Q: What does DFT-PBEsol give for Hf2TiRu3Fe3Si3 (space group Imm2) (remark: without LO-TO splitting)?
A: The top zone-centre optical mode is 351 1/cm.

Q: What does DFT-r2SCAN give for NiMn2Cr (space group P4/mmm, #123) (ε = +1.5% along [100], all other strain components zero) (remark: doubtful; without LO-TO splitting)?
A: The top zone-centre optical mode is 252 1/cm.

Q: What does DFT-PBEsol give for ZnMg4O5 (space group I4/mmm, #139)?
A: The hole effective mass (harmonic mean over directions) is 0.828 m_e, the arithmetic mean of the Voigt and Reuss shear moduli is 113.5 GPa, the Young's modulus (Voigt–Reuss–Hill average) is 277.3 GPa, the elastic stiffness c11 is 328.4 GPa and the elastic stiffness c12 is 63.84 GPa.

Q: What does PET-OMat-S (machine-learned potential) give for Sn2SiGe3 (space group P3m1)?
A: The bulk modulus K is 50 GPa.

Task: estimate the r2SCAN+rVV10 result for Zr3Se4Te2 (space group P-3m1, #164) (remark: without LO-TO splitting).
Answer: top zone-centre optical mode 253 1/cm

Q: What does AM05 give for HgMgSe2 (space group I-42d, #122)?
A: The formation energy is -0.8 eV per atom.

Q: What does DFT-HSE06 give for ZnHgBe2Se4 (space group Cm, #8)?
A: The volume is 21 Å3/atom.

Q: What does MS-B86bl give for Hf3Si (space group Pm-3m, #221)?
A: The volume is 19 Å3/atom.

Q: What does PET-OMat-S (machine-learned potential) give for ZnGe2 (space group Fm-3m, #225)?
A: The formation energy is 0.2 eV per atom.

Task: estimate the GAM result for LuAlBr4Cl2 (space group C2) (remark: doubtful: it includes the strain energy of another functional's geometry).
Answer: enthalpy of mixing ΔH_mix from the C2 end members LuAlCl6 and LuAlBr6 2.679 meV atom⁻¹

Q: What does DFT-PBEsol give for rhombohedral NbKO3?
A: The calculated VBM–CBM gap is 2.2 eV.

Q: What does DFT-HSE06 give for ScGe (space group Cmcm, #63) (sheared by +1.5% between the [001] and [100] axes)?
A: The calculated VBM–CBM gap is 0.0 eV.